Simulation summary

TaWSi4 (space group Cmmm, No. 65), under uniaxial strain of -1.5% in the [001] direction
functional: PET-MAD-S 1.6 (machine-learned potential)
lowest optical-branch frequency at the BZ center (negative for an imaginary mode): 165.2 cm^-1